Simulation summary

Nb2VAlO8 (Cm), AFM, alternating (001) planes | r2SCAN | largest single-site spin moment (m_max) 1.770 μB | total energy referenced to the ferromagnetically initialised calculation 1.09 meV per V atom
cubic perovskite NiTlF3 | TM (remark: not the ground state) | formation energy from the elements -1.91 eV per atom
IrCo3Ta2 (R-3m) | LDA | density of states within about 0.2 eV of the Fermi energy 1.382 states/eV per atom | spin polarisation of the electronic states near the Fermi level -37.51 % | largest single-site spin moment (m_max) 0.556 μB
CoNb (R-3m) | PBEsol | mean atomic volume 14.0 Å^3/atom
Co2Cu2In2BiSb (P1), P1 order with 67% unlike pairs | r²SCAN+rVV10 (remark: doubtful: it includes the strain energy of another functional's geometry) | energy relative to the Pm ordering -2.185 meV/atom
MnPd3Ag4 (Immm) | r2SCAN | mass per unit volume 10.40 g/cc | average nearest-neighbor distance 2.780 angstrom | unit-cell edge length a 3.920 angstrom | lattice constant b 4.091 angstrom | lattice parameter c 16.05 angstrom | Ag-site bond length averaged over the 12 nearest neighbours 2.848 angstrom
Al2GaIn3N6 (Cm) | PET-MAD-S 1.6 (machine-learned potential) | mean atomic volume 12.9 Å^3/atom
NiCo2Mo (I4/mmm) | TASK | computed electronic band gap 0.00 eV